Within r2SCAN+rVV10, the point defect Au_Pd (site 2 of 3) in vysotskite (palladium monosulfide) (P4₂/m) (1 in 16) is found to have a calculated HOMO-LUMO gap of 0.000 eV.
Fe substituting for Si in ZnIn2SiO6 (R-3) (1 in 4) was studied in DD-RSH-CAM, where its calculated HOMO-LUMO gap equals 4.066 eV, its total spin magnetic moment of the cell equals 2 Bohr magnetons and its maximum atom-resolved spin moment equals 2.495 Bohr magnetons.
The point defect Mn_Mo in Mo₃RbS₃ (P6₃/m) (16.7% Mn) was studied in DFT-r2SCAN (remark: doubtful: the moment doesn't fit the electron count, so bands are partly filled on this k-mesh), where its calculated HOMO-LUMO gap equals 0.000 eV.
Br substituting for Se (site 2 of 4) in Ge8S3Se4Te (Cm) (1 in 12) was studied in DFT-r2SCAN, where its calculated HOMO-LUMO gap equals 0.000 eV.
The neutral point defect Va_Ca (site 1 of 3) in VCa₅O₆ (C2/m) (36-atom cell) was studied in DFT-HSE06 (remark: not the ground state), where its calculated HOMO-LUMO gap equals 0.038 eV, its total spin magnetic moment of the cell equals 7 Bohr magnetons and its maximum atom-resolved spin moment equals 2.054 Bohr magnetons.
The point defect Mn_Ge in wurtzite-derived magnesium germanium nitride (1 in 8) was studied in DD-r2SCANH, where its calculated HOMO-LUMO gap equals 2.377 eV, its total spin magnetic moment of the cell equals 3 Bohr magnetons and its maximum atom-resolved spin moment equals 2.983 Bohr magnetons.
Within DFT-PBEsol, the neutral point defect Va_N in AgCa₂N (Cmcm) (32-atom cell) (remark: doubtful: it relaxed to a cell whose proportions differ from the given one's by over 8%) is found to have a calculated HOMO-LUMO gap of 0.000 eV.
Within DFT-r2SCAN, the point defect C_Sn (site 2 of 3) in ordered Sn₀.₁₈₇₅Ge₀.₇₅Si₀.₀₆₂₅ (P3m1) (1 in 9) is found to have a calculated HOMO-LUMO gap of 0.000 eV.